Simulation summary

Formula; Case; Theory; Remark; ¹⁷O quadrupole coupling constant (C_Q) [MHz]; Quadrupolar asymmetry parameter η_Q
amorphous InGaZnO4 of low density (4.75 g/cm³); "O atom (bonded to 2 In and 1 Ga; 3.40 Å from the defect) at an O vacancy (charge 0; the missing O was bonded to 2 In and 1 Zn; nearest metals Zn at 1.6 Å, In at 1.9 Å, In at 2.5 Å, Ga at 3.0 Å and Ga at 3.5 Å)"; r²SCAN; "such values missed their lab check; a learned potential made the glass"; -5.06; 0.89